Calculated properties

crystal  symmetry  system  method  κ_lat (a axis) [W/m·K]  lattice contribution to the b-axis thermal conductivity [W/m·K]  c-axis phonon thermal conductivity kph [W/m·K]
LiBaBS3  P21/c  at 300 K  r2SCAN  0.71  0.80  0.77